Computed values

Mo$_3$TiS$_2$Te$_6$ (space group #156), under 4.5 GPa
functional: r2SCAN+rVV10
average volume per atom: 22.0 A^3/atom